First-principles data

A neutral Rh vacancy (site 4 of 4) in Ti2IrRh9 (P4/mmm) (48-atom cell, from the pure elements) was studied in MACE-MPA-0 (machine-learned potential), where its ΔE_f equals 2.16 eV.

intermetallic TiMo₃ (Immm) was studied in GGA-PBEsol, where its average volume per atom equals 15.3 Å³ per atom.

Within PET-OMat-S (machine-learned potential), the scandium indium aluminum nitride ScIn₂AlN₄ (I4̄) (remark: without LO-TO splitting) is found to have an ω_max(Γ) of 631 1/cm.

MgPbAsO₄Cl (C2/c) was studied in HSE, where its mass density equals 5.234 g/cm3, its mean distance to the closest neighbouring atom equals 1.931 Å, its cell length a equals 7.093 Å, its b-axis lattice constant equals 9.604 Å, its unit cell dimension c equals 8.166 Å and its β (conventional cell) equals 112.2 deg.

A neutral In antisite on the As site in AlInAsSb (P3m1) (calculated in a cell of 36 atoms) was studied in AM05 (remark: doubtful), where its total magnetic moment per cell equals 0.248 μ_B and its maximum local spin moment equals 0.031 μ_B.

Within PET-MAD-S 1.6 (machine-learned potential), a neutral Ge monovacancy (site 2 of 7) in tin germanide SnGe₁₁ (Pmm2) (supercell size: 24 atoms, chemical potential limit: Ge-rich) is found to have a ΔE_f of 1.96 eV.

W on the Ta site (site 1 of 2) in SnTa₄C₂As (P6̄m2) (1/16 substitution) was studied in r2SCAN+SOC, where its near-Fermi-level density of states (DOS, window half-width ≈ 0.4 eV) equals 0.373 states/eV per atom.

the zirconium tungsten silicide Zr₂WSi₂ (P4/mbm) was studied in MS-PBEl (remark: doubtful: it includes the strain energy of another functional's geometry), where its E_form equals -0.71 eV atom⁻¹.